Computed values

## Na2MgBr4 (space group Cmmm), wavelength: 589
HSE06 with independent particles, at 589 nm results
n at 589 nm (HSE06, for ħω < direct E_g): 1.71
birefringence Δn at 589 nm from the HSE06 band structure (for a photon energy below the direct gap): 0.016